crystal	symmetry	system	method	remark	result	lab value
osarsite (OsAsS)	P21/c, #14	temperature: 300	r²SCAN+rVV10	-	lattice contribution to the c-axis thermal conductivity at 300 K from Boltzmann transport theory at the r2SCAN level 41.42 W m-1 K-1	-
Al3Te5 (aluminum telluride)	Pmma, #51	-	r2SCAN	-	E_form -0.51 eV/atom	-
MoRe2N (molybdenum rhenium nitride)	P-6m2, #187	-	r2SCAN	-	crystallographic density Dx 16.07 g/cm^3; ΔE vs. competing phases 71 meV per atom; atomization energy per atom 6.58 eV/atom; D(EF) 0.43 per eV per atom	-
downeyite (selenious anhydride)	-	-	r2SCAN	-	E_form -0.70 eV/atom	formation enthalpy -225.35 kJ/mol, or -0.77853 eV/atom (298 K)
HfTi2TaN4	P-6m2	-	r2SCAN	-	E_form -1.71 eV/atom	-
Co-Ru compound CoRu	Pmma, #51	-	Meep, on r²SCAN	-	wire-grid polarizer extinction ratio at 193 nm 11.7 dB; wire-grid polarizer transmittance at 193 nm 29 %	-
MnSiP5	Cm, #8	-	PBEsol	-	crystallographic density Dx 3.82 g/cm^3; ΔE vs. competing phases 13 meV per atom	-
W3O5(PO4)2	P21/c, #14	-	r²SCAN+rVV10	the magnetic order is undecided	largest site-resolved magnetic moment 0.28 μ_B; magnetisation μ0M 0.06 T; abs(P(EF)) 41 %; lowest energy among non-FM spin configurations, referenced to FM 0.0 meV per magnetic atom	-